Computed values

crystal	theory	remark	result
SiOH adsorbed on Si-terminated t-MoSi$_2$(112)	rev-vdW-DF2	the surface itself rearranges	shortest bond from adsorbate Si to surface Si 2.35 Å; closest Si(ads)–Mo(surf) contact 2.65 Å; d_O–H of the adsorbed species 0.97 Å; d_O–Si of the adsorbed species 1.66 Å
SiH3CH3 adsorbed on Si-terminated NbSi2(10-12)	rev-vdW-DF2	-	shortest bond from adsorbate Si to surface Si 2.67 Å; closest Si(ads)–Nb(surf) contact 2.77 Å; closest H(ads)–Nb(surf) contact 1.91 Å; d_C–H of the adsorbed species 1.10 Å; d_C–Si of the adsorbed species 1.89 Å; longest Si–H bond in the adsorbed species 1.70 Å
SiCH3 adsorbed on the Ni/Si-terminated NiSi(111) surface	rev-vdW-DF2	-	shortest bond from adsorbate Si to surface Si 2.38 Å; closest Si(ads)–Ni(surf) contact 2.53 Å; d_C–H of the adsorbed species 1.10 Å; d_C–Si of the adsorbed species 1.89 Å
cyclo[CH(SiCl)CHCHCHCH] adsorbed on Si-terminated C49-TiSi2(021) (axes a < c < b)	rev-vdW-DF2	-	shortest bond from adsorbate Si to surface Si 2.34 Å; closest Si(ads)–Ti(surf) contact 2.91 Å; closest C(ads)–Si(surf) contact 1.98 Å; d_Cl–Si of the adsorbed species 2.11 Å; d_Si–C of the adsorbed species 1.92 Å; maximum C–C bond distance in the adsorbate 1.55 Å
SiClF2 adsorbed on Si-terminated ZrSi2(021) (axes c < a < b)	rev-vdW-DF2	-	shortest bond from adsorbate Si to surface Si 2.30 Å; closest Cl(ads)–Zr(surf) contact 2.98 Å; d_F–Si of the adsorbed species 1.60 Å; d_Si–Cl of the adsorbed species 2.10 Å
cyclo[CH(SiI)CHCHCHCH]/tetragonal WSi$_2$(112) (Si-terminated)	rev-vdW-DF2	-	shortest bond from adsorbate Si to surface Si 2.35 Å; closest Si(ads)–W(surf) contact 2.57 Å; closest C(ads)–Si(surf) contact 1.95 Å; d_I–Si of the adsorbed species 2.54 Å; d_Si–C of the adsorbed species 1.94 Å; maximum C–C bond distance in the adsorbate 1.56 Å